Ca6Se5 (C2/m)
functional: r2SCAN+SOC
E_g (r2SCAN+SOC): 0.53 eV

Na6O(SO4)2 (Fm-3m)
functional: r2SCAN+SOC
E_g (r2SCAN+SOC): 3.65 eV

K2CdCr2O8·2H2O (P-1)
functional: r2SCAN+SOC
E_g (r2SCAN+SOC): 3.00 eV

K2AuH3 (C2/c)
functional: r2SCAN+SOC
E_g (r2SCAN+SOC): 1.34 eV

Ag2MgSnSe4 (I-42m)
functional: r2SCAN+SOC
E_g (r2SCAN+SOC): 0.42 eV

ZnInBrCl2 (P21/m)
functional: r2SCAN+SOC
E_g (r2SCAN+SOC): 3.33 eV

K2CdSeS (P2_1/m)
functional: r2SCAN+SOC
E_g (r2SCAN+SOC): 1.94 eV

Ag4P3Se4 (P-1)
functional: r2SCAN+SOC
E_g (r2SCAN+SOC): 1.40 eV

C14H18N4Se2 (P-1)
functional: r2SCAN+SOC
E_g (r2SCAN+SOC): 2.70 eV

Tl2PdBrCl3 (Amm2)
functional: r2SCAN+SOC
E_g (r2SCAN+SOC): 0.86 eV

BeInAlS4 (I-4)
functional: r2SCAN+SOC
E_g (r2SCAN+SOC): 2.83 eV

LaRhZn4 (F-43m)
functional: r2SCAN+SOC
E_g (r2SCAN+SOC): 0.31 eV